Simulation summary

Y4Rh9Si5 (R-3m) (r2SCAN structure) was studied in LAK + Boltzmann transport with a constant relaxation time (remark: the same calculation in r2SCAN missed its lab check on Hall coefficients for a constant mean free path; so anisotropic that a polycrystal's value can lie far from the mean), where its ordinary low-field Hall coefficient RH for B ∥ a at 295 K (negative for electrons) equals 3.93 ×10⁻¹⁰ m³/C, its ordinary weak-field Hall coefficient at 295 K with the field along the c axis (negative for electron-like carriers) equals 8.19 ×10⁻¹⁰ m³/C and its orientationally averaged weak-field ordinary Hall coefficient at 295 K equals 5.35 ×10⁻¹⁰ m³/C.
Within r2SCAN+rVV10, the reaction HfCl4 → HfCl3* + Cl* at a full inhibitor layer of trimethoxy(propyl)silane (bound by Si(nPr)(OMe)3 + H* → SiC5H13O2* + CH4O; 2.5 per nm²) on amorphous HfO2 film surface with an areal OH density of 6.7/nm² (1.19 nm² surface unit cell) (remark: not checked against measurements; in the adsorbed product the ligand only bridges to the surface; one patch of a glass that a learned potential made) is found to have an energy of the adsorbed products relative to the separated reactants of -1.38 eV.